formula	space group	theory	formation energy from the elements [eV atom⁻¹]
Ti5Zn2Ga	I4/mmm	r²SCAN	-0.3
Li2 Mn3 O8 Sn1	Cmc2₁	r2SCAN+U	-2.1
Ni3Rh3Pt2	Pmmm	r²SCAN	0.0
Fe1 Mo1 N2	P6₃/mmc	r²SCAN	-0.4
Np1 O4 U1	R3̄m	r2SCAN+U	-3.7
Au7 Ca3 Sn3	P6₃/m	r²SCAN	-0.6
Ag2 Po1 S3	Cc	r²SCAN	-0.1
Gd1 Pu1 Se2	R3̄m	r2SCAN+rVV10	-2.0